Ir(111) slab with a p(2×2) array of O adatoms in threefold fcc positions (¼ monolayer), surface Ir atom (bonded to 9 Ir, and to O of the adsorbate; 1.2 Å below the adsorbate-free surface's top heavy atom) beside intact adsorbed MoOCl4, coverage 0.98 per nm²; r²SCAN+rVV10 (remark: at best metastable, as a reacted form is lower); minimum Ir–Ir bond length 2.70 Å; maximum bond distance r_max(Ir–Ir) 2.77 Å; length of the Ir-O bond to the adsorbed species 2.13 Å